First-principles data

r2SCAN predicts that Pt$_{3}$Sr$_{2}$Ba$_{2}$ (C2/m, #12) has a states at Fermi level with spin-orbit coupling of 0.39 per eV per atom.
r2SCAN gives Pt$_{3}$PdLa$_{2}$Sb$_{4}$ (P$\bar{4}$m2, #115) a states at Fermi level with spin-orbit coupling of 0.29 per eV per atom.
r2SCAN predicts that Th$_{5}$GeS$_{4}$ (Immm, #71) has a states at Fermi level with spin-orbit coupling of 0.58 per eV per atom.
r2SCAN predicts that BiGa$_{3}$In (C2/m, #12) has a states at Fermi level with spin-orbit coupling of 0.38 per eV per atom.
r²SCAN+rVV10 predicts that BiAg$_{2}$GeTe$_{4}$ (I$\bar{4}$2m, #121) has a states at Fermi level with spin-orbit coupling of 0.29 per eV per atom.
r2SCAN gives Pt$_{5}$MnNb$_{4}$ (P4/mmm, #123) a states at Fermi level with spin-orbit coupling of 0.44 per eV per atom and a cohesive energy with spin-orbit coupling of 6.15 eV/atom.
r2SCAN gives AuSc$_{3}$Ge$_{3}$ (C2/m, #12) a states at Fermi level with spin-orbit coupling of 0.45 per eV per atom.
r2SCAN gives Co$_{2}$TaMg (Fm$\bar{3}$m, #225) a states at Fermi level with spin-orbit coupling of 0.30 per eV per atom and a cohesive energy with spin-orbit coupling of 4.71 eV/atom.
r2SCAN gives Ir$_{3}$Co (R$\bar{3}$m, #166) a states at Fermi level with spin-orbit coupling of 0.94 per eV per atom and a cohesive energy with spin-orbit coupling of 5.92 eV/atom.
r2SCAN gives Ni$_{9}$MgSb$_{2}$ (P4/mmm, #123) a states at Fermi level with spin-orbit coupling of 0.47 per eV per atom.
r2SCAN gives Sn$_{4}$Ga$_{3}$AuSr$_{2}$ (P$\bar{4}$m2, #115) a states at Fermi level with spin-orbit coupling of 0.25 per eV per atom.
r2SCAN predicts that Ti3CSbN (P-3m1) has a states at Fermi level with spin-orbit coupling of 0.55 per eV per atom.